First-principles data

According to r2SCAN+rVV10, an unsupported 8-cation-layer (011) slab cleaved from ferroelectric o-Hf0.5Zr0.5O2 (Pca21) (c is the polar axis, cation planes alternate between Hf and Zr, added ion pairs (H⁺ on the negative surface, OH⁻ on the positive), 3 per 1×2 cell of 75 Å²) (remark: not checked against measurements; it may have no barrier to the lower form; only metastable) has a cation interlayer relaxation Δd_7,8 vs. bulk (counted from the P+ surface) of -6.5 %. At the r2SCAN+rVV10 level, an unsupported 8-cation-layer (101) slab cleaved from ferroelectric o-ZrO2 (Pca21) (polar axis ∥ c, double-sided H2O adsorption at 5 per 37 Å² per face) (remark: not checked against measurements; it may have no barrier to the lower form; only metastable) shows a cation interlayer relaxation Δd_7,8 vs. bulk (counted from the P+ surface) of 1.3 %.